- amorphous germanium-antimony-selenium (13 at.% Ge, 7 at.% Sb and 80 at.% Se): r2SCAN+rVV10 (remark: a learned potential made the glass; this method failed its lab check; its conductivities tend to be low) AF thermal conductivity at 600 K 0.133 W/(m·K)
- amorphous silver-germanium-tellurium (19 at.% Ag, 20 at.% Ge and 61 at.% Te): r2SCAN+rVV10 (remark: a learned potential made the glass; this method failed its lab check; its conductivities tend to be low) AF thermal conductivity at 600 K 0.163 W/(m·K)
- amorphous Si72La28 oxide: r2SCAN+rVV10 (remark: a learned potential made the glass; this method failed its lab check; its conductivities tend to be low) AF thermal conductivity at 600 K 0.779 W/(m·K)
- a-Hf18.6Lu14.5Si4.1O54.7N8.2: r2SCAN+rVV10 (remark: a learned potential made the glass; this method failed its lab check; its conductivities tend to be low) AF thermal conductivity at 600 K 0.844 W/(m·K)